Computed values

When Cu2HgAl2S5 in Cc, monoclinic is calculated with HSE06 (remark: doubtful: it includes the strain energy of another functional's geometry), the energy relative to the Cm order with 68% unlike pairs is 33.98 meV/atom.